Calculated properties

orthorhombic CaLa₃Ga₄ [Pmmn]; r2SCAN+rVV10; V/N: 27 A^3/atom
BiAlO3 [Pmc21]; DFT-r2SCAN; V/N: 12 A^3/atom